Computed values

GaIn$_{8}$La$_{6}$Ge in I4/m, tetragonal / PBEsol / volume per atom 27 A^3/atom
Cu$_{3}$Ag$_{2}$Se$_{4}$ in P$\bar{4}$3m, cubic, V$_{\mathrm{Ag}}^{×}$ (site 2 of 2), 36-site supercell / PBEsol / density of states within about 0.4 eV of the Fermi energy 0.697 states/eV per atom
YLaTe$_{6}$, V$_{\mathrm{Te}}^{×}$ (next to 4 Te and 2 Y) in a sheet, 32-site supercell / AM05 / density of states within about 0.4 eV of the Fermi energy 0.251 states/eV per atom
monoclinic RbTaO3 in C2/m / SevenNet-l3i5 (machine-learned potential) / formation enthalpy -2.6 eV/atom